DFT results

formula  system  theory  remark  E_vac − E_CBM [eV]
MoTe₂  two-dimensional structure  DFT-r2SCAN  -  3.83
GaTe  sheet  DFT (LDA)  -  4.15
MoSeTe  two-dimensional structure, two layers, turned 180°, Se over Mo  DFT-HSE06  doubtful  3.33
GaS  two-dimensional structure, two layers, turned 180°, S over a hollow  DFT (LDA)  -  4.23
BiSbSnTe₄  two-dimensional structure, two layers, parallel, Te over Te  PW91  -  4.10
InSe  two-dimensional structure  DFT-r2SCAN  -  4.25
In₂S₃  two-dimensional structure, two layers, turned 180°, S over In  PBE+D3(BJ)  -  5.86
ordered In₀.₅Ga₀.₅S  two-dimensional structure  HSE06@PBE  doubtful  3.90
BiSbTe₃  two-dimensional structure  HSEsol  doubtful  4.35
InS  two-dimensional structure  DFT (LDA)  -  4.89
AsSbSe₂Te  two-dimensional structure, two layers, turned 180°, Se over Te  PBE+D3(BJ)  doubtful: the k-points may have missed a band edge, or a crossing of bands  4.72
SSeW  two-dimensional structure, two layers, turned 180°, S over Se  vdW-DF-cx  doubtful  3.39